DFT results

At the r²SCAN level, orthorhombic CsCo$_2$(PO$_4$)$_2$ (space group #23) shows a largest atomic moment of 2.66 μB, a magnetisation of 0.00 T and a lead of parallel spins over the best other order of -20 meV per magnetic atom.